PSG with a 1:8 P:Si atomic ratio (modeled as Si32P4O74), reaction P-O + H2 → P-H + H-O of one molecule with one P-O bond, one representative site, d(P–O) = 1.59 Å, ∠P–O–P = 133°, attacked P bound to 4 O, leaving O to 2 P by r²SCAN+rVV10 (remark: this method missed its lab check on reaction energies; the glass is a bond-switching model) => Gibbs energy of reaction ΔrG (25 °C, all partial pressures 1 bar) 1.20 eV, Gibbs energy of reaction ΔrG (400 °C, all partial pressures 1 bar) 1.71 eV, Gibbs energy of reaction ΔrG (900 °C, all partial pressures 1 bar) 2.41 eV
non-crystalline Nb2O5, reaction Nb-O + H2O → Nb-OH + H-O of one molecule with one Nb-O bond, one representative site, d(Nb–O) = 1.91 Å, ∠Nb–O–Nb = 151°, attacked Nb bound to 5 O, leaving O to 2 Nb by r²SCAN+rVV10 (remark: this method missed its lab check on reaction energies; a learned potential made the glass; other bonds change too; the search is unsure in glasses with a metal; the attacked bond doesn't fully break) => Gibbs energy of reaction ΔrG (25 °C, all partial pressures 1 bar) -0.01 eV, Gibbs energy of reaction ΔrG (400 °C, all partial pressures 1 bar) 0.62 eV, Gibbs energy of reaction ΔrG (900 °C, all partial pressures 1 bar) 1.43 eV
hydrogenated amorphous silicon carbon nitride (SiCN:H) with 39 at.% H (model composition Si36N22C28H54), reaction Si-CH3 + CH3OH → Si-OCH3 + CH4 of one molecule with one Si-CH3 bond, a single 1.86 Å bond, picked for its low TS energy, between the attacked Si (bound to 2 N, 2 C) and the leaving C (bound to 3 H, 1 Si, angles to the bond 110°, 111°, 112°) by r²SCAN+rVV10 (remark: this method missed its lab check on reaction energies; the glass is a bond-switching model) => change in Gibbs free energy for reaction plus byproduct release to the gas at 1 bar per gaseous species and 25 °C -1.25 eV, change in Gibbs free energy for reaction plus byproduct release to the gas at 1 bar per gaseous species and 400 °C -1.15 eV, change in Gibbs free energy for reaction plus byproduct release to the gas at 1 bar per gaseous species and 900 °C -1.00 eV
non-crystalline Hf2Si2O5N2, reaction Hf-O + HF → Hf-F + H-O of one molecule with one Hf-O bond, local environment of one bond selected as typical: 2.23 Å long, 3 O and 2 N on the attacked Hf, 1 Si and 2 Hf on the outgoing O, whose other bonds lie at 117° and 129° to it by r²SCAN+rVV10 (remark: this method missed its lab check on reaction energies; a learned potential made the glass; other bonds change too; the search is unsure in glasses with a metal; the molecule falls apart with no barrier) => Gibbs energy of reaction ΔrG (25 °C, all partial pressures 1 bar) 0.50 eV, Gibbs energy of reaction ΔrG (400 °C, all partial pressures 1 bar) 1.11 eV, Gibbs energy of reaction ΔrG (900 °C, all partial pressures 1 bar) 1.90 eV
amorphous sp²-bonded BN, reaction B-N + H2 → B-H + H-N of one molecule with one B-N bond, at one 1.46 Å bond picked as typical, with the attacked B bonded to 3 N, and the leaving N to 3 B at angles of 119° and 129° to the bond by r²SCAN+rVV10 (remark: this method missed its lab check on reaction energies; the glass is a bond-switching model; the attacked bond doesn't fully break) => Gibbs energy of reaction ΔrG (25 °C, all partial pressures 1 bar) 1.39 eV, Gibbs energy of reaction ΔrG (400 °C, all partial pressures 1 bar) 1.91 eV, Gibbs energy of reaction ΔrG (900 °C, all partial pressures 1 bar) 2.62 eV
fluorosilicate glass (SiOF) with 7% F (modelled as Si36F8O68), reaction Si-O + HCl → Si-Cl + H-O of one molecule with one Si-O bond, at one 1.63 Å bond picked for a low transition state, with the attacked Si bonded to 4 O, and the leaving O to 2 Si at an angle of 132° to the bond by r²SCAN+rVV10 (remark: this method missed its lab check on reaction energies; the glass is a bond-switching model) => Gibbs energy of reaction ΔrG (25 °C, all partial pressures 1 bar) 1.29 eV, Gibbs energy of reaction ΔrG (400 °C, all partial pressures 1 bar) 1.86 eV, Gibbs energy of reaction ΔrG (900 °C, all partial pressures 1 bar) 2.58 eV
amorphous SrTiO3, reaction Sr-O + H2O → Sr-OH + H-O of one molecule with one Sr-O bond, at one 2.41 Å bond picked for a low product, with the attacked Sr bonded to 7 O, and the leaving O to 1 Ti and 3 Sr at angles of 98°, 112° and 116° to the bond by r²SCAN+rVV10 (remark: this method missed its lab check on reaction energies; a learned potential made the glass; other bonds change too; the search is unsure in glasses with a metal; the attacked bond doesn't fully break) => Gibbs energy of reaction ΔrG (25 °C, all partial pressures 1 bar) -0.63 eV, Gibbs energy of reaction ΔrG (400 °C, all partial pressures 1 bar) -0.03 eV, Gibbs energy of reaction ΔrG (900 °C, all partial pressures 1 bar) 0.74 eV
hydrogenated amorphous silicon carbon nitride (SiCN:H) with 21 at.% H (model composition Si46N32C26H28), reaction Si-C + H2O → Si-OH + H-C of one molecule with one Si-C bond, a single 1.92 Å bond, picked for its low TS energy, between the attacked Si (bound to 2 N, 2 C) and the leaving C (bound to 1 H, 3 Si, angles to the bond 84°, 111°, 113°) by r²SCAN+rVV10 (remark: this method missed its lab check on reaction energies; the glass is a bond-switching model; this glass's gap and easiest reactions may be those of defects; counted from a lower form of the glass) => Gibbs energy of reaction ΔrG (25 °C, all partial pressures 1 bar) -1.11 eV, Gibbs energy of reaction ΔrG (400 °C, all partial pressures 1 bar) -0.45 eV, Gibbs energy of reaction ΔrG (900 °C, all partial pressures 1 bar) 0.42 eV
porous organosilicate glass (SiCOH) with a CH3:Si ratio of 2:3 (Si27C18O45H54 model), reaction Si-CH3 + HF → Si-F + CH4 of one molecule with one Si-CH3 bond, scission of a representative 1.83 Å bond, with 3 O and 1 C around the attacked silicon and 3 H and 1 Si around the leaving carbon, whose other bonds lie 110°, 110° and 112° from it by r²SCAN+rVV10 (remark: this method missed its lab check on reaction energies; the glass is a bond-switching model) => change in Gibbs free energy for reaction plus byproduct release to the gas at 1 bar per gaseous species and 25 °C -1.53 eV, change in Gibbs free energy for reaction plus byproduct release to the gas at 1 bar per gaseous species and 400 °C -1.48 eV, change in Gibbs free energy for reaction plus byproduct release to the gas at 1 bar per gaseous species and 900 °C -1.39 eV
amorphous SiBCN (hydrogen content 8 at.%, cell composition Si28B24N54C8H10), reaction Si-C + H2O → Si-OH + H-C of one molecule with one Si-C bond, one reaction site chosen for its low-lying saddle point, scissile bond 1.82 Å, target Si with a first shell of 3 N and 1 C, leaving C with 1 B and 2 Si at 106° and 133° to the scissile bond by r²SCAN+rVV10 (remark: this method missed its lab check on reaction energies; the glass is a bond-switching model; other bonds change too; this glass's gap and easiest reactions may be those of defects; the attacked bond doesn't fully break; counted from a lower form of the glass) => Gibbs energy of reaction ΔrG (25 °C, all partial pressures 1 bar) -0.36 eV, Gibbs energy of reaction ΔrG (400 °C, all partial pressures 1 bar) 0.26 eV, Gibbs energy of reaction ΔrG (900 °C, all partial pressures 1 bar) 1.05 eV
a-SiN:H with 20 at.% H (Si44N62H26 model), reaction Si-H + NH3 → Si-NH2 + H2 of one molecule with one Si-H bond, single 1.48 Å bond chosen as typical, d(Si–H) = 1.48 Å and d(Si–N) = 1.71, 1.75, 1.75 Å at the attacked Si, leaving H coordinated to 1 Si by r²SCAN+rVV10 (remark: this method missed its lab check on reaction energies; the glass is a bond-switching model) => change in Gibbs free energy for reaction plus byproduct release to the gas at 1 bar per gaseous species and 25 °C -0.43 eV, change in Gibbs free energy for reaction plus byproduct release to the gas at 1 bar per gaseous species and 400 °C -0.29 eV, change in Gibbs free energy for reaction plus byproduct release to the gas at 1 bar per gaseous species and 900 °C -0.16 eV
amorphous Si2N2O, reaction Si-N + NH3 → Si-NH2 + H-N of one molecule with one Si-N bond, at one 1.69 Å bond picked as typical, with the attacked Si bonded to 1 O and 3 N, and the leaving N to 3 Si at angles of 90° and 156° to the bond by r²SCAN+rVV10 (remark: this method missed its lab check on reaction energies; a learned potential made the glass; other bonds change too; the attacked bond doesn't fully break) => Gibbs energy of reaction ΔrG (25 °C, all partial pressures 1 bar) 2.18 eV, Gibbs energy of reaction ΔrG (400 °C, all partial pressures 1 bar) 2.85 eV, Gibbs energy of reaction ΔrG (900 °C, all partial pressures 1 bar) 3.72 eV
hydrogen-free silicon oxycarbide glass with 9 atomic percent carbon (simulated as Si42C10O64), reaction Si-O + H2O → Si-OH + H-O of one molecule with one Si-O bond, for one representative 1.63 Å Si–O bond, attacked Si coordinated by 3 O and 1 C, leaving O by 2 Si, Si–O–Si angle 139° by r²SCAN+rVV10 (remark: this method missed its lab check on reaction energies; the glass is a bond-switching model; other bonds change too) => Gibbs energy of reaction ΔrG (25 °C, all partial pressures 1 bar) 0.93 eV, Gibbs energy of reaction ΔrG (400 °C, all partial pressures 1 bar) 1.59 eV, Gibbs energy of reaction ΔrG (900 °C, all partial pressures 1 bar) 2.43 eV
B- and P-doped silica glass with B:P:Si = 3:2:14 (simulated as Si28B6P4O75), reaction B-O + HCl → B-Cl + H-O of one molecule with one B-O bond, one typical scissile bond of 1.36 Å, first coordination shell of the attacked B: 3 O, of the leaving O: 1 B and 1 Si subtending 137° by r²SCAN+rVV10 (remark: this method missed its lab check on reaction energies; the glass is a bond-switching model; the attacked bond doesn't fully break) => Gibbs energy of reaction ΔrG (25 °C, all partial pressures 1 bar) 0.89 eV, Gibbs energy of reaction ΔrG (400 °C, all partial pressures 1 bar) 1.52 eV, Gibbs energy of reaction ΔrG (900 °C, all partial pressures 1 bar) 2.32 eV
CH2-bridged OSG (SiCOH) with CH2 at 25% of the bridging sites (modeled as Si32C16O48H32), reaction Si-O + HF → Si-F + H-O of one molecule with one Si-O bond, one representative site, d(Si–O) = 1.63 Å, ∠Si–O–Si = 144°, attacked Si bound to 4 O, leaving O to 2 Si by r²SCAN+rVV10 (remark: this method missed its lab check on reaction energies; the glass is a bond-switching model) => Gibbs energy of reaction ΔrG (25 °C, all partial pressures 1 bar) 1.02 eV, Gibbs energy of reaction ΔrG (400 °C, all partial pressures 1 bar) 1.59 eV, Gibbs energy of reaction ΔrG (900 °C, all partial pressures 1 bar) 2.32 eV
non-crystalline Y2Si2O7, reaction Y-O + HF → Y-F + H-O of one molecule with one Y-O bond, single representative site, r(Y–O) = 2.19 Å, 7 O on the attacked Y, 1 Si + 2 Y on the leaving O, angles to the bond 97°/123° by r²SCAN+rVV10 (remark: this method missed its lab check on reaction energies; a learned potential made the glass; other bonds change too; the search is unsure in glasses with a metal; the molecule falls apart with no barrier; the attacked bond doesn't fully break) => Gibbs energy of reaction ΔrG (25 °C, all partial pressures 1 bar) -0.07 eV, Gibbs energy of reaction ΔrG (400 °C, all partial pressures 1 bar) 0.51 eV, Gibbs energy of reaction ΔrG (900 °C, all partial pressures 1 bar) 1.26 eV
a-SiC:H (42 at.% H, Si40C44H60), reaction Si-Si + H2 → Si-H + H-Si of one molecule with one Si-Si bond, at one 2.4 Å bond picked as typical, with the attacked Si bonded to 3 C and 1 Si, and the leaving Si to 1 H, 1 C and 2 Si at angles of 106°, 107° and 115° to the bond by r²SCAN+rVV10 (remark: this method missed its lab check on reaction energies; the glass is a bond-switching model) => Gibbs energy of reaction ΔrG (25 °C, all partial pressures 1 bar) 1.39 eV, Gibbs energy of reaction ΔrG (400 °C, all partial pressures 1 bar) 1.90 eV, Gibbs energy of reaction ΔrG (900 °C, all partial pressures 1 bar) 2.59 eV
amorphous SiO2 (low density), reaction Si-O + HF → Si-F + H-O of one molecule with one Si-O bond, for one 1.61 Å Si–O bond chosen for its low-energy transition state, attacked Si coordinated by 4 O, leaving O by 2 Si, Si–O–Si angle 125° by r²SCAN+rVV10 (remark: this method missed its lab check on reaction energies; the glass is a bond-switching model) => Gibbs energy of reaction ΔrG (25 °C, all partial pressures 1 bar) 0.07 eV, Gibbs energy of reaction ΔrG (400 °C, all partial pressures 1 bar) 0.61 eV, Gibbs energy of reaction ΔrG (900 °C, all partial pressures 1 bar) 1.30 eV
non-crystalline AlN, reaction Al-N + H2 → Al-H + H-N of one molecule with one Al-N bond, one typical site with d(Al–N) = 1.97 Å, CN(attacked Al) = 4 N, CN(leaving N) = 4 Al, ∠Al–N–Al = 89°, 107° and 112° to this bond by r²SCAN+rVV10 (remark: this method missed its lab check on reaction energies; a learned potential made the glass; other bonds change too; the search is unsure in glasses with a metal) => Gibbs energy of reaction ΔrG (25 °C, all partial pressures 1 bar) 1.51 eV, Gibbs energy of reaction ΔrG (400 °C, all partial pressures 1 bar) 2.03 eV, Gibbs energy of reaction ΔrG (900 °C, all partial pressures 1 bar) 2.73 eV
non-crystalline CaMgSi2O6, reaction Mg-O + H2O → Mg-OH + H-O of one molecule with one Mg-O bond, at one 2.01 Å bond picked as typical, with the attacked Mg bonded to 6 O, and the leaving O to 1 Si, 2 Mg and 1 Ca at angles of 100°, 110° and 126° to the bond by r²SCAN+rVV10 (remark: this method missed its lab check on reaction energies; a learned potential made the glass; other bonds change too; the search is unsure in glasses with a metal; the attacked bond doesn't fully break) => Gibbs energy of reaction ΔrG (25 °C, all partial pressures 1 bar) 1.30 eV, Gibbs energy of reaction ΔrG (400 °C, all partial pressures 1 bar) 1.97 eV, Gibbs energy of reaction ΔrG (900 °C, all partial pressures 1 bar) 2.85 eV
SiO2 glass with six Si atoms per OH group (represented by Si36O75H6), reaction Si-OH + HCl → Si-Cl + H2O of one molecule with one Si-OH bond, cleavage of one 1.61 Å bond chosen for a low-lying transition state, between an attacked Si bonded to 4 O and a leaving O bonded to 1 H and 1 Si with a bond angle of 125° by r²SCAN+rVV10 (remark: this method missed its lab check on reaction energies; the glass is a bond-switching model) => change in Gibbs free energy for reaction plus byproduct release to the gas at 1 bar per gaseous species and 25 °C 0.43 eV, change in Gibbs free energy for reaction plus byproduct release to the gas at 1 bar per gaseous species and 400 °C 0.40 eV, change in Gibbs free energy for reaction plus byproduct release to the gas at 1 bar per gaseous species and 900 °C 0.39 eV
amorphous HfO2, reaction Hf-O + H2O → Hf-OH + H-O of one molecule with one Hf-O bond, at one 2.08 Å bond picked for a low transition state, with the attacked Hf bonded to 6 O, and the leaving O to 3 Hf at angles of 106° and 147° to the bond by r²SCAN+rVV10 (remark: this method missed its lab check on reaction energies; a learned potential made the glass; other bonds change too; the search is unsure in glasses with a metal; the attacked bond doesn't fully break) => Gibbs energy of reaction ΔrG (25 °C, all partial pressures 1 bar) -0.26 eV, Gibbs energy of reaction ΔrG (400 °C, all partial pressures 1 bar) 0.41 eV, Gibbs energy of reaction ΔrG (900 °C, all partial pressures 1 bar) 1.26 eV
non-crystalline Al2SiO5, reaction Si-O + H2O → Si-OH + H-O of one molecule with one Si-O bond, for one 1.57 Å Si–O bond chosen for a low-energy transition state, attacked Si bonded to 4 O, leaving O bonded to 1 Si and 1 Al with a bond angle of 147° by r²SCAN+rVV10 (remark: this method missed its lab check on reaction energies; a learned potential made the glass; other bonds change too; the search is unsure in glasses with a metal; the attacked bond doesn't fully break) => Gibbs energy of reaction ΔrG (25 °C, all partial pressures 1 bar) 0.00 eV, Gibbs energy of reaction ΔrG (400 °C, all partial pressures 1 bar) 0.64 eV, Gibbs energy of reaction ΔrG (900 °C, all partial pressures 1 bar) 1.47 eV
non-crystalline ZrSiO4, reaction Si-O + H2O → Si-OH + H-O of one molecule with one Si-O bond, at a 1.67 Å scissile bond chosen as representative, where the attacked silicon has 4 O ligands and the leaving oxygen binds 1 Si and 2 Zr at 126° and 129° to the bond by r²SCAN+rVV10 (remark: this method missed its lab check on reaction energies; a learned potential made the glass; other bonds change too; the search is unsure in glasses with a metal; the attacked bond doesn't fully break) => Gibbs energy of reaction ΔrG (25 °C, all partial pressures 1 bar) 0.62 eV, Gibbs energy of reaction ΔrG (400 °C, all partial pressures 1 bar) 1.25 eV, Gibbs energy of reaction ΔrG (900 °C, all partial pressures 1 bar) 2.06 eV